[r2SCAN+SOC] As2GdLi3 (P-3m1): MAE density = -0.56 MJ/m³, magnetocrystalline anisotropy (MCA) = -0.37 meV per magnetic atom
[DFT (r2SCAN)] V2W2Al (C2/m): elastic stiffness C35 = -5.8 GPa
[r2SCAN with HSE06 band edges] N2SrTi (P4/nmm), Ti(i) defect, in the growth that favours it most (remark: further charges may be stable): energy of defect formation with the Fermi level at the gap centre = 0.53 eV
[DFT (r2SCAN)] SrPb2IrO6 (P21/c): electric field gradient V_zz at Ir = -8.09 ×10²¹ V/m², (V_xx − V_yy)/V_zz at the Ir site = 0.26, Ir quadrupolar coupling magnitude = 160 MHz, Ir NQR frequency ν_NQR (highest line) = 80.7 MHz